Crystal & System & Functional & Remark & Result \\
\hline
amorphous HfO$_2$ surface bearing 6.7 OH groups per nm² & reaction OH* + BuSH → SBu* + H2O (BuSH = butanethiol), 1.19 nm² supercell, gas pressure 10 Pa & transition-state theory on ωB97M-V//r²SCAN+rVV10 & not checked against measurements; one patch of a glass that a learned potential made & Arrhenius activation energy for desorption of the gaseous product at 250 °C 0.90 eV; decadic logarithm of the rate constant for release of the gaseous product from the surface in s⁻¹ at 250 °C 7.8 \\
Cu2O(100) with 5.6 bridging OH per nm² (a model of copper's native oxide), carrying the product of O-H* + MoOF4 → O-MoOF3* + HF & reaction MoOF3* + H2 → MoHOF2* + HF, 1.43 nm² cell & optB88-vdW//r²SCAN+rVV10 & not checked against measurements; the precursor's own reaction is doubtful & activation energy E$_a$ referenced to the adsorbed state 1.15 eV; transition-state energy referenced to the reactants at infinite separation 1.05 eV; energy of the adsorbed products relative to the separated reactants 0.91 eV; ΔE$_r$ for non-interacting reactants going to non-interacting products 1.41 eV; energy cost of desorbing the volatile by-product 0.49 eV \\
pristine Ru(0001) & (tert-butylimido)tris(dimethylamido)tantalum adsorbed on a full inhibitor layer of butanethiol (bound by BuSH → C4H9S* + ½ H2; 5.7 per nm²), less one molecule per cell,, A = 1.57 nm² per cell & transition-state theory on optB88-vdW//r²SCAN+rVV10 & not checked against measurements; with estimated vibrations & log10 of the molecular desorption rate constant in s⁻¹ at 150 °C 8.9; log10 of the molecular desorption rate constant in s⁻¹ at 250 °C 11.0; log10 of the molecular desorption rate constant in s⁻¹ at 350 °C 12.4 \\
pristine Cu(100) & reaction HfCp(NMe2)3 → Hf(C5H5)(NMe2)2* + NMe2* (HfCp(NMe2)3 = (cyclopentadienyl)tris(dimethylamido)hafnium), 1.01 nm² supercell, gas pressure 10 Pa & transition-state theory on optB88-vdW//r²SCAN+rVV10 & r2SCAN+rVV10 missed its lab check on sticking probabilities; crowded by its periodic images; the adsorbed molecule has a nearly broken bond & Arrhenius parameter E$_a$ for the rate constant from the adsorbed state at 250 °C 0.75 eV; lg(k/s⁻¹) for the reaction starting from the adsorbed state, 250 °C 2.5; log10 of the forward turnover frequency in s⁻¹ at 250 °C, neglecting the reverse reaction 0.0 \\
pristine W(110) & reaction Ta(NtBu)(NMe2)3 → C10H26N4Ta* + H* (by C-H scission; Ta(NtBu)(NMe2)3 = (tert-butylimido)tris(dimethylamido)tantalum) at a full inhibitor layer of aniline (bound by aniline → C6H6N* + ½ H2; 2.7 per nm²), A = 1.48 nm² per cell & r²SCAN+rVV10 & not checked against measurements; an unconfirmed saddle; the inhibitors move aside, over an unknown barrier & transition-state energy referenced to the reactants at infinite separation 0.24 eV; activation energy E$_a$ referenced to the adsorbed state 1.26 eV; E$_{TS}$(inhibited) − E$_{TS}$(uninhibited), each at its best site 4.27 eV \\
α-cristobalite SiO2(101) with 4.9 single silanols per nm² & reaction O-H* + Hf(MeCp)2Me(OMe) → O-Hf(MeCp)2Me* + MeOH (Hf(MeCp)2Me(OMe) = methoxo(methyl)bis(methylcyclopentadienyl)hafnium), 1.63 nm² cell & rev-vdW-DF2//r²SCAN+rVV10 & not checked against measurements & energy of the adsorbed products relative to the separated reactants -1.34 eV; ΔE$_r$ for non-interacting reactants going to non-interacting products -0.67 eV; energy cost of desorbing the volatile by-product 0.68 eV \\
TiN(111), with a full layer of O in the places of the next N, and H on one O in three & reaction O-[C6H11]* + Hf(NMe2)4 → O-Hf(NMe2)3* + [C6H11]NMe2 (Hf(NMe2)4 = tetrakis(dimethylamido)hafnium) at a full inhibitor layer of 3-hexyne (bound by hexyne + H* → C6H11*; 3.1 per nm²), 1.62 nm² cell, gas at 10 Pa & transition-state theory on rev-vdW-DF2//r²SCAN+rVV10 & not checked against measurements; from a constrained structure, not a true saddle; other bonds change too; with estimated vibrations & lg(k/s⁻¹) for the reaction starting from the adsorbed state, 250 °C -51.3 \\
native oxide of tungsten, modeled as amorphous WO$_3$ with 4.1 OH per nm² & reaction C5H13O2Si* + H* → C3H8 + C2H6O2Si* at a full inhibitor layer of trimethoxy(propyl)silane (bound by Si(nPr)(OMe)3 + H* → SiC5H13O2* + CH4O; 2.0 per nm²), A = 1.46 nm² per cell & transition-state theory on HSE06-D3(BJ)//r²SCAN+rVV10 & r2SCAN+rVV10 missed its lab check on layers' densities and losses; a higher saddle may lie on the way; a lower path may exist; a structure isn't fully relaxed; one patch of a glass that a learned potential made; with estimated vibrations & log10 of the net rate per site in s⁻¹ at 150 °C, for this reaction in the absence of competing ones -13.5; log10 of the net rate per site in s⁻¹ at 250 °C, for this reaction in the absence of competing ones -8.6; log10 of the net rate per site in s⁻¹ at 350 °C, for this reaction in the absence of competing ones -5.2; log10 of the net rate per site in s⁻¹ at 450 °C, for this reaction in the absence of competing ones -2.8 \\
(NH$_2$ + H)/Si(100)-(2×1) (1 NH$_2$ and 1 H per dimer, all NH$_2$ on the same side of the row) & reaction N-H* + Hf(MeCp)2Me(OMe) → N-Hf(MeCp)2Me* + MeOH (Hf(MeCp)2Me(OMe) = methoxo(methyl)bis(methylcyclopentadienyl)hafnium), A = 1.18 nm² per cell & r²SCAN+rVV10 & - & length of the new Hf-N bond in the product 2.10 Å \\
amorphous Al$_2$O$_3$ surface bearing 7.2 OH groups per nm² & H2 adsorbed on a full inhibitor layer of butyl(dimethylamino)dimethylsilane (bound by SiMe2(nBu)(NMe2) + H* → SiC6H15* + C2H7N; 2.7 per nm²), A = 1.11 nm² per cell & ωB97M-V//r²SCAN+rVV10 & r2SCAN+rVV10 missed its lab check on layers' densities and losses; one patch of a glass that a learned potential made; the slab has a lower form & energy change on adsorption of the intact molecule (negative if bound) -0.14 eV \\
hydroxylated wurtzite ZnO(0001), with 5.6 bridging OH per nm² & reaction O-H* + MoCl5 → O-MoCl4* + HCl, 1.08 nm² cell, gas at 10 Pa & transition-state theory on HSE06-D3(BJ)//r²SCAN+rVV10 & r2SCAN+rVV10 missed its lab check on sticking probabilities; a higher saddle may lie on the way; includes a rearrangement of the surface; the polar slab has an unscreened field; the saddle may be that of another motion; with estimated vibrations & log10 of the net rate per site in s⁻¹ at 150 °C, for this reaction in the absence of competing ones -6.9; log10 of the net rate per site in s⁻¹ at 250 °C, for this reaction in the absence of competing ones -3.0; log10 of the net rate per site in s⁻¹ at 350 °C, for this reaction in the absence of competing ones -0.4; log10 of the net rate per site in s⁻¹ at 450 °C, for this reaction in the absence of competing ones 1.5 \\
amorphous Si$_3$N$_4$ with 4.3 NH$_2$ and 4.3 NH per 100 Å² of surface & reaction N-H* + Cu(dmap)2 → N-Cu(dmap)* + Hdmap (Cu(dmap)2 = bis(1-dimethylamino-2-propoxo)copper), A = 2.33 nm² per cell & r²SCAN+rVV10 & one patch of a glass that a learned potential made; the slab has a lower form & d$_{TS}$(H–O) of the bond formed in the reaction 1.09 Å; d$_{TS}$(Cu–N) of the bond formed in the reaction 2.14 Å; d$_{TS}$(N–H) of the bond cleaved in the reaction 1.50 Å; d$_{TS}$(Cu–O) of the bond cleaved in the reaction 2.18 Å; d$_{TS}$(Cu–N) of the bond cleaved in the reaction 2.07 Å; lower limit on the imaginary-mode wavenumber at the TS 188 1/cm \\